Simulation summary

With DFT-r2SCAN, we obtain for the (121) surface of ScIrCu (space group Imma) a work function of 4.12 eV.
With DFT-r2SCAN, we obtain for Y<sub>4</sub>InN<sub>3</sub> (space group P6<sub>3</sub>/mmc) a formation energy of -1.60 eV per atom.